Simulation summary

1. clean Cu(111), reaction [C4H9S]* + Ru(EtCp)(dmpd) → dmpd* + [C4H9S]Ru(EtCp) (Ru(EtCp)(dmpd) = (2,4-dimethylpentadienyl)(ethylcyclopentadienyl)ruthenium) at a full inhibitor layer of butanethiol (bound by BuSH → C4H9S* + ½ H2; 6.1 per nm²), less one molecule per cell,, 1.48 nm² cell, gas at 10 Pa: transition-state theory on r2SCAN+rVV10 (remark: not checked against measurements; an inhibitor lifts off the surface, over an unknown barrier; from a constrained structure, not a true saddle; its electronic state is in doubt; with estimated vibrations) log10 A (s⁻¹), reaction from the adsorbed state, 250 °C 14.1, log10 k_fwd (k_fwd in s⁻¹, adsorbed reactant) at 250 °C -33.9
2. TiN(111), with a full layer of O in the places of the next N, and H on one O in three, carrying the product of O-H* + Ru(dmbd)(CO)3 → O-Ru(CO)3(dmbd·H)*, reaction Ru(CO)3(dmbd·H)* + H2 → RuH(CO)3(dmbd·H)* + H* (with that H on an atom that held the fragment), 0.93 nm² cell, gas at 10 Pa: transition-state theory on r2SCAN+rVV10 (remark: not checked against measurements; includes a rearrangement of the surface; with estimated vibrations) log10 A (s⁻¹), reaction from the adsorbed state, 250 °C 13.9, log10 k_fwd (k_fwd in s⁻¹, adsorbed reactant) at 250 °C 12.5
3. amorphous HfO₂ surface bearing 6.7 OH groups per nm², reaction O-[C3H7Cl2Si]* + HfCl4 → O-HfCl3* + [C3H7Cl2Si]Cl* at a full inhibitor layer of trichloro(propyl)silane (bound by Si(nPr)Cl3 + H* → SiC3H7Cl2* + HCl; 2.5 per nm²), 1.19 nm² cell, gas at 10 Pa: transition-state theory on r2SCAN+rVV10 (remark: not checked against measurements; an unconfirmed saddle; one patch of a glass that a learned potential made; with estimated vibrations) log10 A (s⁻¹), reaction from the adsorbed state, 250 °C 13.1
4. bare Ru(0001), reaction [C3H5O]* + Ru(tmm)(CO)3 → [C3H5O]Ru(tmm)(CO)2* + CO (Ru(tmm)(CO)3 = tricarbonyl(trimethylenemethane)ruthenium) at a full inhibitor layer of acetone (bound by acetone → C3H5O* + ½ H2; 4.4 per nm²), 1.57 nm² cell, gas at 10 Pa: transition-state theory on r2SCAN+rVV10 (remark: not checked against measurements; from a constrained structure, not a true saddle; with estimated vibrations) log10 A (s⁻¹), reaction from the adsorbed state, 250 °C 12.5, log10 k_fwd (k_fwd in s⁻¹, adsorbed reactant) at 250 °C -10.2
5. clean W(110), reaction [C8H17S]* + HfCp(NMe2)3 → NMe2* + [C8H17S]Hf(C5H5)(NMe2)2 (HfCp(NMe2)3 = (cyclopentadienyl)tris(dimethylamido)hafnium) at a full inhibitor layer of 1-octanethiol (bound by OctSH → C8H17S* + ½ H2; 6.1 per nm²), less one molecule per cell,, 1.48 nm² cell, gas at 10 Pa: transition-state theory on r2SCAN+rVV10 (remark: not checked against measurements; an inhibitor lifts off the surface, over an unknown barrier; from a constrained structure, not a true saddle; with estimated vibrations) log10 A (s⁻¹), reaction from the adsorbed state, 250 °C 8.2, log10 k_fwd (k_fwd in s⁻¹, adsorbed reactant) at 250 °C -53.3